Simulation summary

Within MS2, GeO₈Si₂Zr (No. 12) is found to have a hole conductivity effective mass (directional harmonic mean) of 1.510 m0.